AcAlMoO6 (P312)
functional: r2SCAN
Al 3p PDOS per atom integrated over occupied states: 0.6
occupied Al 3p band center relative to the valence band maximum: -3.63 eV
Ac 6d PDOS per atom integrated over occupied states: 0.9
occupied Ac 6d band center relative to the valence band maximum: -2.72 eV
Ac 5f PDOS per atom integrated over occupied states: 0.4
occupied Ac 5f band center relative to the valence band maximum: -2.04 eV